compound, case, method, remark, energy of the transition state relative to the gas-phase reactant [eV]
reaction Ru(Me-amd)2(CO)2* → Ru(Me-amd)(CO)2* + Me-amd* on Ru(10-15) precovered with 5.9 O per nm², "1.69 nm² cell, Me-amd: N,N'-dimethylacetamidinate", RPBE//rev-vdW-DF2, "the layer rearranges into a higher form than its reference, and a lower one may exist; the search may have missed a lower arrangement of the layer", 0.42
HCHO* → CH2* + O* on Mo(110) already carrying 12.5 × 10¹⁴ CO/cm², slab area 1.12 × 10⁻¹⁴ cm² per cell, rev-vdW-DF2, this method missed its lab check on clean surfaces' barriers; any barrier to entering the layer is left out, -0.08
reaction Ir(acac)3* → Ir(CH3C(O)CC(CH3)O)(acac)2* + H* on Ir(211) precovered with 5.5 CO per nm², "1.82 nm² cell, acac: acetylacetonate", r²SCAN+rVV10//rev-vdW-DF2, the same calculation in rev-vdW-DF2 missed its lab check on clean surfaces' barriers; any barrier to entering the layer is left out, -2.41
reaction Rh(MeCp)(chd)* → Rh(cyclo[C(CH2)CHCHCHCH])(chd)* + H* on Rh(211) precovered with 7.9 NH per nm², "1.78 nm² cell, chd: 1,3-cyclohexadiene", RPBE//rev-vdW-DF2, -, 2.38